Computed values

Crystal, Case, Functional, Remark, Result
amorphous HfO₂ with 6.7×10¹⁴ OH/cm², "reaction O-H* + HfI4 → O-HfI3* + HI at a full inhibitor layer of trimethoxy(propyl)silane (bound by Si(nPr)(OMe)3 + H* → SiC5H13O2* + CH4O; 2.5 per nm²), 1.19 nm² periodic slab, gas held at 10 Pa", transition-state theory on HSE06-D3(BJ)//r²SCAN+rVV10, not checked against measurements; an unconfirmed saddle; one patch of a glass that a learned potential made; the separated products may be too high; with estimated vibrations, "log10 of the net rate per site in s⁻¹ at 150 °C, ignoring competing reactions 1.1; log10 of the net rate per site in s⁻¹ at 250 °C, ignoring competing reactions 0.5; log10 of the net rate per site in s⁻¹ at 350 °C, ignoring competing reactions 0.2"
clean Ru(0001) surface, "reaction MoO2Cl2 → MoO2Cl* + Cl* at a full inhibitor layer of trimethoxy(propyl)silane (bound by Si(nPr)(OMe)3 → SiC6H15O3* + ½ H2; 1.9 per nm²), 1.57 nm² periodic slab, gas held at 10 Pa", transition-state theory on r²SCAN+rVV10, "not checked against measurements; from a constrained structure, not a true saddle; the adsorbed precursor is ionized, so this holds only at about one per cell; the inhibitors move aside, over an unknown barrier; the rate leaves out the wait in a deeper state, so may be far too fast; the top may be a constrained point on the way into the layer; with estimated vibrations", "log10 of the net rate per site in s⁻¹ at 250 °C, ignoring competing reactions 3.7; log10 of the net rate per site in s⁻¹ at 400 °C, ignoring competing reactions 2.8; log10 of the net rate per site in s⁻¹ at 550 °C, ignoring competing reactions 2.3"
"silicon (100) surface, 2×1 dimer reconstruction, with one hydrogen atom on each dimer atom", "reaction Si-H* + Hf(MeCp)2Me(OMe) → Si-Me* + HfH(MeCp)2(OMe) (Hf(MeCp)2Me(OMe) = methoxo(methyl)bis(methylcyclopentadienyl)hafnium), 1.18 nm² periodic slab, gas held at 10 Pa", transition-state theory on rev-vdW-DF2//r²SCAN+rVV10, this method missed its lab check on sticking probabilities; with estimated vibrations, "log10 of the net rate per site in s⁻¹ at 150 °C, ignoring competing reactions -12.6; log10 of the net rate per site in s⁻¹ at 250 °C, ignoring competing reactions -10.8; log10 of the net rate per site in s⁻¹ at 350 °C, ignoring competing reactions -9.5; log10 of the net rate per site in s⁻¹ at 450 °C, ignoring competing reactions -8.6"
amorphous Ta2O5 with 4.7 OH per nm², "reaction Hacac → acac* + H* (by O-H scission; Hacac = acetylacetone (enol)), 1.27 nm² cell, gas at 10 Pa", transition-state theory on ωB97M-V//r²SCAN+rVV10, "r2SCAN+rVV10 missed its lab check on sticking probabilities; one patch of a glass that a learned potential made; the product can fall back, so it assumes a further step that takes 1 s; the product is barely a minimum; the slab has a lower form; with estimated vibrations", "log10 of the net rate per site in s⁻¹ at 150 °C, ignoring competing reactions -3.1; log10 of the net rate per site in s⁻¹ at 250 °C, ignoring competing reactions -4.3; log10 of the net rate per site in s⁻¹ at 350 °C, ignoring competing reactions -6.0; log10 of the net rate per site in s⁻¹ at 450 °C, ignoring competing reactions -7.3"
amorphous Al2O3 with 7.2 OH per nm², "reaction O-H* + MoO2Br2 → O-MoO2Br* + HBr at a full inhibitor layer of (dimethylamino)trimethylsilane (bound by SiMe3(NMe2) + H* → SiC3H9* + C2H7N; 2.7 per nm²), less one molecule per cell,, 1.11 nm² cell, gas at 10 Pa", transition-state theory on optB88-vdW//r²SCAN+rVV10, not checked against measurements; one patch of a glass that a learned potential made; the slab has a lower form; with estimated vibrations, "log10 of the net rate per site in s⁻¹ at 250 °C, ignoring competing reactions 4.1; log10 of the net rate per site in s⁻¹ at 400 °C, ignoring competing reactions 4.1; log10 of the net rate per site in s⁻¹ at 550 °C, ignoring competing reactions 4.0"
dried a-SiO₂ substrate with strained Si exposed at the surface and free OH at 1.4 groups/nm², "reaction SiH4 → SiH3* + H* (opening one of the surface's Si-O bonds), 1.45 nm² periodic slab, gas held at 10 Pa", transition-state theory on rev-vdW-DF2//r²SCAN+rVV10, "this method missed its lab check on sticking probabilities; one patch of a glass that a learned potential made; the product can fall back, so it assumes a further step that takes 1 s; the slab has a lower form", "log10 of the net rate per site in s⁻¹ at 150 °C, ignoring competing reactions -0.7; log10 of the net rate per site in s⁻¹ at 250 °C, ignoring competing reactions -0.4; log10 of the net rate per site in s⁻¹ at 350 °C, ignoring competing reactions -1.4; log10 of the net rate per site in s⁻¹ at 450 °C, ignoring competing reactions -2.7"
"NH₂/NH-terminated amorphous Si₃N₄ (4.3 NH₂/nm², 4.3 NH/nm²)", "reaction RuO4 → RuO4* (in which the surface's Si-N bond parts) at a full inhibitor layer of butylamine (bound by BuNH2 → C4H11N*; 1.7 per nm²), 1.16 nm² periodic slab, gas held at 10 Pa", transition-state theory on HSE06-D3(BJ)//r²SCAN+rVV10, "not checked against measurements; from a constrained structure, not a true saddle; its edge-sharing tetrahedra may be unusually reactive; one patch of a glass that a learned potential made; the adsorbed precursor is ionized, so this holds only at about one per cell; the final products' energy is unknown; the slab has a lower form; with estimated vibrations", "log10 of the net rate per site in s⁻¹ at 150 °C, ignoring competing reactions -31.7; log10 of the net rate per site in s⁻¹ at 250 °C, ignoring competing reactions -25.0; log10 of the net rate per site in s⁻¹ at 350 °C, ignoring competing reactions -20.8"
clean Mo(110) surface, "reaction Mo(cht)(CO)3 → Mo(cht)(CO)2* + CO* (Mo(cht)(CO)3 = tricarbonyl(cycloheptatriene)molybdenum) at a full inhibitor layer of acetylacetone (enol) (bound by Hacac → C5H7O2* + ½ H2; 3.3 per nm²), less one molecule per cell,, 1.54 nm² periodic slab, gas held at 10 Pa", transition-state theory on r²SCAN+rVV10, "not checked against measurements; a higher saddle may lie on the way; a spectator ligand has slipped on or left its metal; no saddle was found; the product can fall back, so it assumes a further step that takes 1 s; the products lie above the transition state; with estimated vibrations", "log10 of the net rate per site in s⁻¹ at 150 °C, ignoring competing reactions -4.9; log10 of the net rate per site in s⁻¹ at 250 °C, ignoring competing reactions -4.5; log10 of the net rate per site in s⁻¹ at 350 °C, ignoring competing reactions -6.3"
clean W(110) surface, "reaction MoCl5 → MoCl4* + Cl* at a full inhibitor layer of aniline (bound by aniline → C6H6N* + ½ H2; 2.0 per nm²), less one molecule per cell,, 1.48 nm² periodic slab, gas held at 10 Pa", transition-state theory on r²SCAN+rVV10, "not checked against measurements; the product can fall back, so it assumes a further step that takes 1 s; with estimated vibrations", "log10 of the net rate per site in s⁻¹ at 250 °C, ignoring competing reactions 1.7; log10 of the net rate per site in s⁻¹ at 400 °C, ignoring competing reactions 1.5; log10 of the net rate per site in s⁻¹ at 550 °C, ignoring competing reactions 1.4"
clean TiN(100) surface, "reaction RuCp2 → C10H9Ru* + H* (by C-H scission, with the H going to the surface's N; RuCp2 = bis(cyclopentadienyl)ruthenium) at a full inhibitor layer of bis(dimethylamino)dimethylsilane (bound by SiMe2(NMe2)2 → SiC4H12N* + C2H6N*; 1.1 per nm²), less one molecule per cell,, 1.78 nm² periodic slab, gas held at 10 Pa", transition-state theory on rev-vdW-DF2//r²SCAN+rVV10, "not checked against measurements; the product can fall back, so it assumes a further step that takes 1 s; with estimated vibrations", "log10 of the net rate per site in s⁻¹ at 150 °C, ignoring competing reactions -11.8; log10 of the net rate per site in s⁻¹ at 250 °C, ignoring competing reactions -11.9; log10 of the net rate per site in s⁻¹ at 350 °C, ignoring competing reactions -11.9"
hydroxylated monoclinic ZrO₂ (-111) surface with a bridging OH density of 4.5 nm⁻², "reaction O-H* + Hf(NMe2)4 → O-Hf(NMe2)3* + HNMe2 (Hf(NMe2)4 = tetrakis(dimethylamido)hafnium) at a full inhibitor layer of bis(dimethylamino)dimethylsilane (bound by SiMe2(NMe2)2 + H* → SiC4H12N* + C2H7N; 2.3 per nm²), 1.33 nm² periodic slab, gas held at 10 Pa", transition-state theory on HSE06-D3(BJ)//r²SCAN+rVV10, "not checked against measurements; from a constrained structure, not a true saddle; the final products' energy is unknown; the reference layer relaxed to a lower form; with estimated vibrations", "log10 of the net rate per site in s⁻¹ at 150 °C, ignoring competing reactions -65.0; log10 of the net rate per site in s⁻¹ at 250 °C, ignoring competing reactions -54.2; log10 of the net rate per site in s⁻¹ at 350 °C, ignoring competing reactions -46.8"
clean Cu(111) surface, "reaction PhSH → SH* + C6H5* (PhSH = benzenethiol), 0.88 nm² periodic slab, gas held at 10 Pa", transition-state theory on rev-vdW-DF2//r²SCAN+rVV10, "this method missed its lab check on sticking probabilities; the product can fall back, so it assumes a further step that takes 1 s; with estimated vibrations", "log10 of the net rate per site in s⁻¹ at 150 °C, ignoring competing reactions -4.1; log10 of the net rate per site in s⁻¹ at 250 °C, ignoring competing reactions -6.0; log10 of the net rate per site in s⁻¹ at 350 °C, ignoring competing reactions -7.2; log10 of the net rate per site in s⁻¹ at 450 °C, ignoring competing reactions -8.1"
Si₀.₅Ge₀.₅(100)-2×1 surface with one hydrogen atom bonded to each end of every dimer, "reaction Si-H* + SiHCl3 → Si-Cl* + SiH2Cl2, 1.22 nm² periodic slab, gas held at 10 Pa", transition-state theory on rev-vdW-DF2//r²SCAN+rVV10, this method missed its lab check on sticking probabilities; one random arrangement of the alloy; with estimated vibrations, "log10 of the net rate per site in s⁻¹ at 150 °C, ignoring competing reactions -14.2; log10 of the net rate per site in s⁻¹ at 250 °C, ignoring competing reactions -11.5; log10 of the net rate per site in s⁻¹ at 350 °C, ignoring competing reactions -9.6; log10 of the net rate per site in s⁻¹ at 450 °C, ignoring competing reactions -8.2"
clean Co(0001) surface, "reaction MoO2Cl2 → MoOCl2* + O* at a full inhibitor layer of (dimethylamino)trimethylsilane (bound by SiMe3(NMe2) → SiC5H14N* + ½ H2; 2.0 per nm²), less one molecule per cell,, 1.47 nm² periodic slab, gas held at 10 Pa", transition-state theory on rev-vdW-DF2//r²SCAN+rVV10, "not checked against measurements; the product can fall back, so it assumes a further step that takes 1 s; with estimated vibrations", "log10 of the net rate per site in s⁻¹ at 250 °C, ignoring competing reactions -4.9; log10 of the net rate per site in s⁻¹ at 400 °C, ignoring competing reactions -3.8; log10 of the net rate per site in s⁻¹ at 550 °C, ignoring competing reactions -3.1"
clean Pt(111) surface, "reaction pyridine → C5H4N* + H* (by C-H scission), 1.07 nm² periodic slab, gas held at 10 Pa", transition-state theory on rev-vdW-DF2//r²SCAN+rVV10, this method missed its lab check on sticking probabilities; assumes that the H is carried off; its electronic state is in doubt, "log10 of the net rate per site in s⁻¹ at 150 °C, ignoring competing reactions 4.4; log10 of the net rate per site in s⁻¹ at 250 °C, ignoring competing reactions 4.4; log10 of the net rate per site in s⁻¹ at 350 °C, ignoring competing reactions 4.4; log10 of the net rate per site in s⁻¹ at 450 °C, ignoring competing reactions 4.3"
amorphous InGaZnO₄ with 6.9×10¹⁴ OH/cm², "reaction O-H* + Hf(NMe2)4 → O-Hf(NMe2)3* + HNMe2 (Hf(NMe2)4 = tetrakis(dimethylamido)hafnium) at a full inhibitor layer of (dimethylamino)trimethylsilane (bound by SiMe3(NMe2) + H* → SiC3H9* + C2H7N; 3.4 per nm²), 1.16 nm² periodic slab, gas held at 10 Pa", transition-state theory on HSE06-D3(BJ)//r²SCAN+rVV10, "not checked against measurements; a surface atom is drawn up, over an unknown barrier; an unconfirmed saddle; one patch of a glass that a learned potential made; the slab has a lower form; with estimated vibrations", "log10 of the net rate per site in s⁻¹ at 150 °C, ignoring competing reactions -29.9; log10 of the net rate per site in s⁻¹ at 250 °C, ignoring competing reactions -25.3; log10 of the net rate per site in s⁻¹ at 350 °C, ignoring competing reactions -22.1"
amorphous WO₃ with 4.1 OH/nm² (model of the native oxide on W), "reaction Ru(EtCp)2 → Ru(EtCp)* + EtCp* (Ru(EtCp)2 = bis(ethylcyclopentadienyl)ruthenium), 1.46 nm² periodic slab, gas held at 10 Pa", transition-state theory on rev-vdW-DF2//r²SCAN+rVV10, "this method missed its lab check on sticking probabilities; a higher saddle may lie on the way; one patch of a glass that a learned potential made; the product can fall back, so it assumes a further step that takes 1 s; the saddle covers only part of the step; with estimated vibrations", "log10 of the net rate per site in s⁻¹ at 150 °C, ignoring competing reactions -24.8; log10 of the net rate per site in s⁻¹ at 250 °C, ignoring competing reactions -22.8; log10 of the net rate per site in s⁻¹ at 350 °C, ignoring competing reactions -21.4; log10 of the net rate per site in s⁻¹ at 450 °C, ignoring competing reactions -20.4"